With r2SCAN+rVV10, we obtain for Na2Lu2B2TeO10 (P21/c, #14) a density of 5.97 g/cm³, an energy above competing phases of -25 meV/atom and a cohesive energy of 5.92 eV/atom.
With r2SCAN, we obtain for Pd4Ag (R-3m, #166) a density of 11.54 g/cm³, an energy above competing phases of 14 meV/atom, a cohesive energy of 3.87 eV/atom and a states at Fermi level of 1.16 per eV per atom.
Calculations on Sr9In4H (I4/m, #87) with r2SCAN+rVV10 yield a density of 4.14 g/cm³, an energy above competing phases of 8 meV/atom, a cohesive energy of 2.61 eV/atom and a states at Fermi level of 0.99 per eV per atom.
Calculations on Sr2OF2 (P42/mcm) with r2SCAN+rVV10 yield a density of 3.67 g/cm³, an energy above competing phases of 260 meV/atom and a cohesive energy of 5.23 eV/atom.